Simulation summary

[vdW-DF-cx] Ta2Se (P4/nmm), Pb substituting for Ta (13-fold site), 1 in 16: density of states within about 0.4 eV of the Fermi level = 0.495 states/eV per atom
[DFT (PBEsol)] BaMnP (P4/nmm), point defect Se_P, 1 of 8 replaced: density of states within about 0.4 eV of the Fermi level = 0.772 states/eV per atom, spin polarisation near the Fermi level = -23.74 %, net spin moment of the cell = 11.89 μB, largest spin moment on one atom = 1.569 μB
[r2SCAN+SOC] Pd5Sn (C2/m): density of states within about 0.4 eV of the Fermi level = 0.728 states/eV per atom
[r2SCAN+SOC] CaIn3 (P63/mmc), point defect Hf_Ca, 1 of 6 replaced: density of states within about 0.4 eV of the Fermi level = 0.446 states/eV per atom
[OFR2] Mg2Pd8Zn (Cmmm), In substituting for Mg, 1 in 6: density of states within about 0.4 eV of the Fermi level = 0.736 states/eV per atom
[HISS] Ag12In6Sn (R-3): density of states within about 0.4 eV of the Fermi level = 0.271 states/eV per atom
[DFT (PBEsol)] InGaAl2Sb4 (P-42m), neutral point defect V_Sb, 32-atom host supercell: density of states within about 0.4 eV of the Fermi level = 0.385 states/eV per atom
[DFT (PBEsol)] Sc2Rh5P2 (P4/mmm), neutral B interstitial, 36-atom cell: density of states within about 0.4 eV of the Fermi level = 0.479 states/eV per atom
[DFT (PBEsol)] Ba2Au3Ge (Pmm2), neutral Au vacancy (next to 1 Au and 2 Ge), 24-atom cell: density of states within about 0.4 eV of the Fermi level = 0.560 states/eV per atom
[AM05] Pd2InO4 (C2/c): density of states within about 0.4 eV of the Fermi level = 0.370 states/eV per atom
[DFT (PBEsol)] Fr2ZnF5 (P4/mmm), neutral point defect V_F (6-fold site), 32-atom host supercell: density of states within about 0.4 eV of the Fermi level = 0.601 states/eV per atom
[optB88-vdW] CsCl-type RhAl: density of states within about 0.4 eV of the Fermi level = 0.344 states/eV per atom
[rev-vdW-DF2] Pt3Al (Pm-3m), Sn substituting for Al, 1 in 8: density of states within about 0.4 eV of the Fermi level = 0.556 states/eV per atom
[DFT (LDA)] WAl4 (Cm), point defect Mo_W (10-fold site), 1 of 6 replaced: density of states within about 0.4 eV of the Fermi level = 0.336 states/eV per atom
[hybrid DFT (HSE06)] MnPtRhPd6 (Cm) (remark: not the ground state): density of states within about 0.4 eV of the Fermi level = 0.470 states/eV per atom, spin polarisation near the Fermi level = -47.69 %, largest spin moment on one atom = 4.371 μB
[rVV10] Pt5Se6Te4 (P-3m1), As substituting for Te (site 2 of 2), 1 in 12: density of states within about 0.4 eV of the Fermi level = 0.379 states/eV per atom
[MS-PBEl] BaMg2Ag2Ga2 (R-3m): density of states within about 0.4 eV of the Fermi level = 0.528 states/eV per atom
[mBEEF] A15 V3Si, point defect Cr_V, 8.33% Cr-doped (remark: doubtful: the cells may differ in a second way, such as a distortion that only some of them made, so their differences needn't come from the stated change): density of states within about 0.4 eV of the Fermi level = 1.126 states/eV per atom
[HSEsol] Hf3Zr3PdSb2 (P31m), neutral Hf-on-Zr antisite, 27-atom cell: density of states within about 0.4 eV of the Fermi level = 0.467 states/eV per atom
[hybrid DFT (HSE06)] PdTe2 (P-3m1), point defect N_Te, 1 of 18 replaced: density of states within about 0.4 eV of the Fermi level = 0.366 states/eV per atom
[DFT (LDA)] Ca2VIr3 (P63/mmc), point defect Mo_V, 1 of 6 replaced: density of states within about 0.4 eV of the Fermi level = 0.718 states/eV per atom
[DFT (PBEsol)] Nb2RhCo2 (P4/mbm), neutral Nb-on-Rh antisite, 30-atom cell: density of states within about 0.4 eV of the Fermi level = 0.800 states/eV per atom
[hybrid DFT (HSE06)] CaSc4Se5 (C2/m), neutral Ca-on-Sc antisite (site 1 of 2), 30-atom cell: density of states within about 0.4 eV of the Fermi level = 0.355 states/eV per atom
[hybrid DFT (HSE06)] PtPd3Cu3 (R-3), neutral Pd-on-Pt antisite, 28-atom cell: density of states within about 0.4 eV of the Fermi level = 0.557 states/eV per atom
[DFT (r2SCAN)] Ca3Au9Sn2 (C2/m), neutral point defect V_Au (next to 4 Au and 4 Sn), 28-atom host supercell: density of states within about 0.4 eV of the Fermi level = 0.358 states/eV per atom
[r2SCAN+rVV10] Co6Hf2ZrSi6 (C2/m), neutral Hf vacancy, 30-atom cell: density of states within about 0.4 eV of the Fermi level = 0.449 states/eV per atom
[DFT (PBEsol)] Y6RhIn2 (P-62m), neutral point defect Xe_i, 27-atom host supercell: density of states within about 0.4 eV of the Fermi level = 1.062 states/eV per atom
[DFT (r2SCAN)] La4Ni3O8 (I4/mmm), point defect Ge_Ni (site 1 of 2), 1 of 6 replaced: density of states within about 0.4 eV of the Fermi level = 0.122 states/eV per atom, net spin moment of the cell = 3.502 μB, largest spin moment on one atom = 1.028 μB
[DFT (PBEsol)] V2MoFe (P4/mmm), neutral point defect v_V, 32-atom host supercell: density of states within about 0.4 eV of the Fermi level = 0.832 states/eV per atom
[rVV10] NbW3S6Se2 (Amm2): density of states within about 0.4 eV of the Fermi level = 0.236 states/eV per atom
[vdW-DF] NiCu3Al2 (P3m1), point defect Zn_Al (site 1 of 4), 25% Zn-doped (remark: doubtful: the cells may be in different spin or electronic states, so their differences needn't come from the stated change): density of states within about 0.4 eV of the Fermi level = 0.491 states/eV per atom, net spin moment of the cell = 0.149 μB
[DFT (r2SCAN)] MgScRhIn3 (Pmma), Ta substituting for Sc, 1 in 4: density of states within about 0.4 eV of the Fermi level = 0.403 states/eV per atom